Simulation summary

SrRaNI(01-18) surface (No. 166) by r²SCAN+rVV10 -> surface energy per unit area 0.35 J m-2
In4Mn(110) surface (No. 229) by r2SCAN meta-GGA -> surface energy per unit area 0.76 J m-2
Au2O3(101) surface (No. 43) by r2SCAN meta-GGA (remark: may be polar) -> surface energy per unit area 0.93 J m-2
Ba2MnO4 (I4/mmm), (001) surface by r2SCAN meta-GGA -> surface energy per unit area 0.36 J m-2
Cr2CeSi2C(001) surface (No. 123) by r2SCAN meta-GGA -> surface energy per unit area 1.63 J m-2
Ca5B3O9F(001) surface (No. 8) by r2SCAN meta-GGA -> surface energy per unit area 0.96 J m-2
In4Rb(100) surface (No. 139) by r2SCAN meta-GGA -> surface energy per unit area 0.45 J m-2
chalcopyrite MgSiAs2(116) surface by r2SCAN meta-GGA -> surface energy per unit area 0.86 J m-2
half-Heusler TiPtGe (F-43m), (331) surface by r2SCAN meta-GGA (remark: may be polar) -> surface energy per unit area 2.09 J m-2
FeSbTe(001) surface (No. 14) by r2SCAN meta-GGA -> surface energy per unit area 0.52 J m-2
MgTi2O4 (R3m), (01-12) surface by r2SCAN meta-GGA -> surface energy per unit area 1.37 J m-2
GaCd2AgSe4(101) surface (No. 121) by r²SCAN+rVV10 -> surface energy per unit area 0.52 J m-2
Ti5Si2C3 MAX phase(01-18) surface by r2SCAN meta-GGA -> surface energy per unit area 2.34 J m-2
BeAg2SiSe4(101) surface (No. 82) by r2SCAN meta-GGA -> surface energy per unit area 0.36 J m-2
Bi2WO6 (C2/m), (001) surface by r2SCAN meta-GGA -> surface energy per unit area 0.59 J m-2
BeHg2Te3(010) surface (No. 44) by r2SCAN meta-GGA -> surface energy per unit area 0.17 J m-2
Sn3GaCo4(01-12) surface (No. 146) by r2SCAN meta-GGA -> surface energy per unit area 1.04 J m-2
scheelite-type MoPbO4(112) surface by r2SCAN meta-GGA -> surface energy per unit area 0.34 J m-2
olivine-type Cd2GeO4(100) surface (No. 62) by r²SCAN+rVV10 -> surface energy per unit area 1.00 J m-2
Sr3Al2P4 (C2/c), (100) surface by r2SCAN meta-GGA -> surface energy per unit area 0.69 J m-2
Mo2Ti3Si3(231) surface (No. 38) by r2SCAN meta-GGA -> surface energy per unit area 2.09 J m-2
RuBa3O6(111) surface (No. 14) by r2SCAN meta-GGA -> surface energy per unit area 0.49 J m-2
Ruddlesden–Popper Sr3Ti2O7 (I4/mmm), (110) surface by r²SCAN+U+rVV10 -> surface energy per unit area 1.31 J m-2
Heusler PbMnRh2(211) surface by r2SCAN meta-GGA -> surface energy per unit area 1.48 J m-2